First-principles data

r²SCAN gives BaPd<sub>3</sub>Cu<sub>2</sub> (10-10) (space group P6/mmm) (outermost layer half a layer of BaPd, subsurface Cu) a surface energy of 1.21 J/m².
r2SCAN+rVV10 gives TeO<sub>3</sub> (001) (space group C2/m) (outermost layer 3 O, subsurface 2 Te) a surface energy of 0.15 J/m².
r²SCAN predicts that K<sub>2</sub>Y<sub>4</sub>Cu<sub>4</sub>Se<sub>9</sub> (001) (space group C2/m) (outermost layer Cu, subsurface Se) has a surface energy of 0.48 J/m².
r2SCAN+rVV10 predicts that AgIn<sub>2</sub>SbTe<sub>2</sub> (112) (space group I-4m2) (outermost layer InTe, subsurface AgSb) has a surface energy of 0.55 J/m².
r²SCAN predicts that YCuS<sub>2</sub> (100) (space group Pnma) (outermost layer CuS, subsurface Y) has a surface energy of 0.64 J/m².
r²SCAN gives the (211) surface of InS (space group I4/mmm) (ending in S over In) a surface energy of 0.27 J/m².
r²SCAN predicts that the (111) surface of Mn2Al3 (space group P4132) (ending in half a plane of Al over 3 Al and 3 Mn) has a surface energy of 1.50 J/m².
r2SCAN+rVV10 predicts that Cs<sub>3</sub>HgCl<sub>5</sub> (001) (space group Pnma) (outermost layer Cl, subsurface Cs) has a surface energy of 0.24 J/m².
r²SCAN predicts that the (001) surface of V2W2Mo3 (space group C2/m) (ending in half a plane of Mo over V) has a surface energy of 3.59 J/m².
r2SCAN+rVV10 gives Th3P4-type La<sub>3</sub>Te<sub>4</sub> (110) (outermost layer half a layer of Te, subsurface La) a surface energy of 0.79 J/m².
r²SCAN predicts that Ta<sub>3</sub>Ga<sub>2</sub> (110) (space group P4/mbm) (outermost layer half a layer of Ta<sub>2</sub>Ga<sub>2</sub>, subsurface Ga) has a surface energy of 2.83 J/m².
r²SCAN gives the (11-20) surface plane of Li<sub>2</sub>(BH<sub>4</sub>)(NH<sub>2</sub>) (space group R-3) (outermost layer H, subsurface 2 H and Li) a surface energy of 0.19 J/m².
r2SCAN+rVV10 gives InBi (100) (space group P4/nmm) (outermost layer InBi, subsurface InBi) a surface energy of 0.62 J/m².
r²SCAN gives ErBi<sub>2</sub>O<sub>4</sub>Br (001) (space group P4/mmm) (outermost layer half a layer of Br, subsurface Bi) a surface energy of 0.36 J/m².
r2SCAN+rVV10 predicts that Zn(BF<sub>4</sub>)<sub>2</sub> (110) (space group C2/c) (outermost layer F, subsurface B) has a surface energy of 0.13 J/m².
r²SCAN predicts that GdNiAl<sub>2</sub> (001) (space group Cmcm) (outermost layer Al, subsurface GdNi) has a surface energy of 1.76 J/m².
r²SCAN gives the (01-15) surface of AuGaO2 (space group R-3m) (ending in half a plane of Au over O) a surface energy of 1.15 J/m².
r²SCAN predicts that SrNiIn<sub>4</sub> (100) (space group Cmcm) (outermost layer SrNiIn<sub>4</sub>, subsurface SrNiIn<sub>4</sub>) has a surface energy of 0.81 J/m².
r²SCAN predicts that FeNiAl<sub>2</sub> (001) (space group P4/mmm) (outermost layer half a layer of Al, subsurface FeNi) has a surface energy of 2.51 J/m².
r²SCAN gives Sc<sub>2</sub>Nb<sub>3</sub>Ge<sub>4</sub> (010) (space group Pnma) (outermost layer Ge, subsurface Sc) a surface energy of 1.65 J/m².
r2SCAN+rVV10 gives the (001) surface of LaTe2 (space group P4/nmm) (ending in Te over La) a surface energy of 0.52 J/m².
r2SCAN+U gives MgZnCoF<sub>6</sub> (10-10) (space group P-31c) (outermost layer ZnCoF<sub>4</sub>, subsurface Mg<sub>2</sub>F<sub>4</sub>) a surface energy of 0.92 J/m².
r²SCAN gives the (001) surface of Ca4PNSe (space group Cmcm) (ending in half a plane of Ca over Ca2PNSe) a surface energy of 0.75 J/m².
r²SCAN gives AsPO<sub>5</sub> (010) (space group P2<sub>1</sub>2<sub>1</sub>2<sub>1</sub>) (outermost layer O, subsurface O and As) a surface energy of 0.76 J/m².
r2SCAN+rVV10 predicts that the (31-3) surface of Sr3Au4Sb2 (space group C2/m) (ending in Sr3Au4Sb2 over Sr3Au4Sb2) has a surface energy of 0.91 J/m².
r²SCAN predicts that ullmannite-type PdSbSe (110) (outermost layer Se, subsurface Pd<sub>2</sub>SbSe) has a surface energy of 0.79 J/m².
r2SCAN+rVV10 predicts that NH<sub>4</sub>AsO<sub>2</sub> (10-1) (space group P2<sub>1</sub>/c) (outermost layer HAs, subsurface HO<sub>2</sub>) has a surface energy of 0.27 J/m².
r2SCAN+U predicts that MnPtF<sub>6</sub> (01-12) (space group R-3) (outermost layer F, subsurface 2 F) has a surface energy of 0.42 J/m².
r²SCAN gives 6-MnP<sub>4</sub> (010) (outermost layer half a layer of P, subsurface P) a surface energy of 1.71 J/m².
r²SCAN predicts that Tb<sub>2</sub>Mo<sub>3</sub>Si<sub>4</sub> (010) (space group P2<sub>1</sub>/c) (outermost layer TbMo, subsurface Si) has a surface energy of 2.12 J/m².
r²SCAN gives the (111) surface of fluorite-type CuAl2 (space group Fm-3m) (ending in Al over Cu) a surface energy of 1.42 J/m².
r²SCAN predicts that the (010) surface of ZrO2 (space group Pca21) (ending in O over Zr, O and O) has a surface energy of 1.93 J/m². In experiments on ZrO2 (monoclinic, P21/c), the mean surface energy is 2.9 J/m² (surface enthalpy, hydrated surface, averaged over facets, calorimetry on nanoparticles).